{"formula": "underdense amorphous InGaZnO4 of density 5.53 g/cm³", "case": "O atom (of a hydroxyl; neighbours Ga at 1.90 Å (which has 4 O), Ga at 2.06 Å (5 O); H at 1.002 Å; 1.0 Å from the defect) at an O vacancy holding two H (charge +2; as one H on metal and a hydroxyl; the missing O was bonded to 1 Ga and 2 Zn; nearest metals Ga at 2.1 Å, Zn at 2.2 Å, Zn at 2.5 Å, Zn at 3.3 Å and Ga at 3.9 Å)", "xc": "HSE06 on r2SCAN geometries", "remark": "such values missed their lab check; a learned potential made the glass; the sign means little, as η is near 1", "quadrupole coupling C_Q of ¹⁷O [MHz]": 5.01, "field-gradient asymmetry η": 0.78}